| Compound | System | Theory | Remark | ¹¹⁵In NQCC (C_Q) [MHz] | Asymmetry parameter of the nuclear quadrupole interaction |
|---|---|---|---|---|---|
| underdense amorphous InGaZnO4 of density 5.53 g/cm³ | In atom (bonded to 6 O; to 5 O without the defect; 3.83 Å from the defect) at interstitial H (charge -1; as H on metal; nearest metals Ga at 1.7 Å, Zn at 1.8 Å, Zn at 2.1 Å, Zn at 3.3 Å and Ga at 3.7 Å) | r²SCAN | such values missed their lab check, which had only other elements; a learned potential made the glass; usually not the lowest form at this charge; includes a lasting rearrangement of the glass; the sign means little, as η is near 1 | -241 | 0.90 |